Simulation summary

ωB97X-V run on product complex of the gas-phase silylation Ni(dmap)2 + Si2H6 → Ni(SiH3)(dmap) + SiH3OCH(CH2N(CH3)2)(CH3), singlet; dmap: 1-dimethylamino-2-propoxide (remark: spin-contaminated) finished: length of the additional O-Si bond between the two reactants = 2.05 angstrom, MBO of the extra O–Si bond between the two reactants = 0.44, Hirshfeld fragment charge (first reactant) = 0.30 e, magnitude of the fragment spin population of reactant 1 = 0.03